First-principles data

| compound | space group | system | method | remark | formation energy from the elements [eV per atom] | expt. |
|---|---|---|---|---|---|---|
| ScInGa2O6 | R3, rhombohedral | - | DFT (PBE) | doubtful: it includes the strain energy of another functional's geometry | -2.13 | - |
| HfSi2CGe2 | Imm2, orthorhombic | - | DFT (PBEsol) | - | 0.12 | - |
| InAl3O6 | Cm, monoclinic | - | SevenNet-l3i5 (machine-learned potential) | - | -2.51 | - |
| Au5Sb | R32, rhombohedral | - | PW91 | - | 0.06 | - |
| Ga2Al2N3P | Pm, monoclinic | - | PBE+D3(BJ) | doubtful: it includes the strain energy of another functional's geometry | -0.71 | - |
| AlCo | P4/nmm, tetragonal | - | RPBE | - | -0.25 | AlCo (CsCl type, Pm-3m): formation enthalpy = -26.4 kcal/mol |
| MnFePt6 | P4/mmm, tetragonal | - | SevenNet-0 (machine-learned potential) | - | -0.22 | - |
| AlSb | Cm, monoclinic | initialized in the P1 phase | DFT-LDA | doubtful: it includes the strain energy of another functional's geometry | 0.07 | AlSb (zincblende, F-43m): formation enthalpy = -0.26 eV/atom (300 K) |
| Ca6BiSiN2 | Fm-3m, cubic | - | PET-OMat-S (machine-learned potential) | - | -0.84 | - |
| SrMg2Bi2 | P-3m1, trigonal | - | r2SCAN meta-GGA | - | -0.76 | - |
| NbAl5 | P6322, hexagonal | - | DFT (PBE) | - | -0.21 | - |
| HfPtSe4 | - | nanosheet | PET-OMat-S (machine-learned potential) | - | -0.80 | - |